At the r2SCAN meta-GGA level, Ti<sub>3</sub>ON (space group C2/m) shows a bulk modulus of 208 GPa.

At the r2SCAN meta-GGA level, Ca<sub>4</sub>Ga<sub>3</sub>Ge (space group Pmm2) shows a bulk modulus of 43 GPa.

At the r2SCAN meta-GGA level, KAlO<sub>2</sub> (space group Fd-3m) shows a bulk modulus of 100 GPa.

At the r2SCAN meta-GGA level, Ti<sub>5</sub>NbC<sub>5</sub> (space group Cm) shows a bulk modulus of 220 GPa.